Calculated properties

crystal, system, functional, remark, ¹⁴N isotropic hyperfine coupling constant [MHz], nitrogen-14 anisotropic hyperfine parameter (A∥ − a)/2 [MHz]
w-AlN, "B atom occupying an Al lattice site adjacent to a B atom occupying an Al lattice site (B_{Al}–B_{Al}), charge +1, spin 1/2, about C1 symmetry, nucleus: N with 1 B at 1.66 Å and 3 Al at 1.93 to 1.95 Å, 2.49 Å from the atom with the most spin", r²SCAN on HSE06 geometries, in a test radical the isotropic part was over 25% off the all-electron value, 17.6, 5.03